First-principles data

- α-cristobalite SiO2(101) with 4.9 single silanols per nm², reaction O-Zr(C5H5)(NMe2)2* + H2 → O-ZrH(C5H5)(NMe2)* + HNMe2 (co-reactant's ligand exchange; following O-H* + ZrCp(NMe2)3 → O-Zr(C5H5)(NMe2)2* + HNMe2; the grafted Zr is bonded to one O of the surface), 1.63 nm² cell: r2SCAN+rVV10 vacuum-referenced highest occupied level of the unreacted slab -5.35 eV, position of the initial slab's lowest empty electronic state relative to E$_{vac}$ -1.30 eV, change in outward dipole moment per cell from the initial surface to the transition state 0.00 e Å, Hirshfeld (stockholder) charge of the reacting Zr atom in the transition structure 0.96 e